1. P at the Σ5 (001) twist grain boundary in fcc Cu, lowest-energy site, one solute atom per 0.64 nm²: r2SCAN nearest Cu neighbor distance of the P solute 2.29 Å, Q$_{Bader}$(P solute) -0.56 e, atomic volume of the P solute (Voronoi) 11.2 Å^3